DFT results

| Formula | Space group | System | Functional | Remark | Result |
|---|---|---|---|---|---|
| gas-phase reaction Ag(EtCp) → Ag + EtCp | - | - | a collision-limit estimate on r²SCAN-D4//PBE0-D3(BJ) | not checked against measurements | log10(k∞,max/s⁻¹) at 200 °C 1.2; log10(k∞,max/s⁻¹) at 300 °C 3.9; log10(k∞,max/s⁻¹) at 400 °C 5.7 |
| adsorbate-free Ir (111) facet | - | surface Ir atom (bonded to H and 9 Ir; 0.1 Å above the adsorbate-free surface's top heavy atom) beside reacted HBr (split into Br (on Ir) and H (on Ir)), coverage = 0.98/nm2 | r²SCAN ΔSCF on r²SCAN+rVV10 geometries | other products may be lower | BE(Ir 4f7/2) relative to the Fermi edge with single-line experimental calibration 60.53 eV; Ir 4f7/2 binding energy shift relative to the substrate peak -0.28 eV; initial-state component of the Ir 4f7/2 binding energy shift with respect to the substrate line -0.45 eV; Ir 4f7/2 core-level shift from the substrate line (final-state part only) 0.17 eV |
| Al3YN4 | No. 8 | Ti_Al, chemically ordered alloy, 2a site, 4 N neighbors, mean bond length 1.95 Å, elemental reservoirs | rev-vdW-DF2 with HSE06 band edges | not checked against measurements | ΔHf (EF = E_VBM + Eg/2) -0.70 eV; most stable charge state with the Fermi level at midgap 1 e |
| a free-standing (101) film of 8 cation layers cut from polar orthorhombic (Pca21) ZrO2 | - | polar axis c, at -1.5% biaxial strain, with 1 × (OH⁻ added on the positive face and H⁺ added on the negative face) per 36 Å² cell | r²SCAN+rVV10 | not checked against measurements | mean cation–O bond length for 2-coordinate O on the negatively polarized surface 1.98 Å; ⟨q_Bader⟩ of O bound to 2 cations at the P− face -1.25 e; mean cation–O bond length for 3-coordinate O on the negatively polarized surface 2.14 Å; ⟨q_Bader⟩ of O bound to 3 cations at the P− face -1.32 e; mean bond distance to the cations for 2-coordinate OH on the negatively polarised face 2.23 Å; avg. Bader partial charge of OH (bound to 2 cations, negative polar surface) -0.71 e |